Computed values

1. tetragonal PdSn5As4 in I4/mmm: r2SCAN centroid of the occupied As 4s PDOS (EF = 0) -10.77 eV, n(As 4p) per atom summed over filled states 3.6, centroid of the occupied As 4p PDOS (EF = 0) -3.23 eV
2. triclinic BaCoRhO6 in P1: r²SCAN+U theoretical minimum direct band gap 0.57 eV
3. NiCo2Ti3(PO4)6 in R3: HSE06 theoretical minimum direct band gap 3.64 eV
4. orthorhombic Ta5Ru6Pd in Immm: r2SCAN average interband ε₂ between 800 and 2500 nm 32
5. monoclinic AgCuSnTe3 in P21/m: r²SCAN+rVV10 density of states at the Fermi level 0.46 per eV per atom
6. monoclinic La6YAg2 in C2/m: r2SCAN (remark: metallic, and in good metals electrons carry most of the heat) K/μ 2.05, longitudinal acoustic velocity 2.94 km/s, transverse speed of sound 1.60 km/s, mean sound speed 1.79 km/s, Debye temperature (ΘD) 166 K, κL,min 0.33 W m-1 K-1
7. RbAlCrF6 in Imma: r²SCAN+U shifted to the HSE06 gap index of refraction along a at a wavelength of 589 nm 1.44, real part of the refractive index for E ∥ b at 589 nm 1.42, RI at 589 nm (along c) 1.42
8. orthorhombic K2PtTeSe in Imm2: r²SCAN+rVV10 hole effective mass along a 0.79 m0, c-axis hole effective mass 1.9 m0, mh* along b 8.9 m0
9. monoclinic La3Ag4In2 in C2/m: r2SCAN L* 80, CIELAB red-green coordinate a* 0.00, CIELAB b* 11, chroma in the CIE L*a*b* colour space 11
10. monoclinic Sc3Ag2Ga4 in C2/m: r2SCAN theoretical electronic band gap 0.00 eV
11. BaAu2GeTe2Se2 in C2: r²SCAN+rVV10 hole effective mass at 9 degrees from the direction perpendicular to the bc plane 0.44 m0, mh* along b 0.93 m0, hole effective mass at 9° from the c axis 1.6 m0
12. tetragonal Ni4Ir2GaSi in P-4m2: r2SCAN ⟨V_Bader⟩(Ni) 10.3 Å3, ⟨V_Bader⟩(Ir) 17.6 Å3, ⟨V_Bader⟩(Ga) 10.8 Å3, ⟨V_Bader⟩(Si) 9.1 Å3
13. ZnMnGeO4 in Pnma: HSE06 theoretical minimum direct band gap 2.86 eV
14. orthorhombic Cs2Te (dicesium telluride) in Pnma: r²SCAN+rVV10 electron effective mass mn* (density of states) 0.31 m0, Nc at 300 K 4.3e+18 cm⁻³, energy difference between the first and second conduction bands 0.26 eV, hole eff. mass 1.7 m0, mdh* 2.0 m0, effective density of states at the valence band edge at 300 K 7.1e+19 cm⁻³
15. LaZnAsO in R-3m: r2SCAN me* 0.38 m0
16. monoclinic Y2MnFeGe2C in Cm: r2SCAN mean Mn spin moment together with the spin it induces in its surroundings 2.87 μB, mean Fe spin moment together with the spin it induces in its surroundings 1.97 μB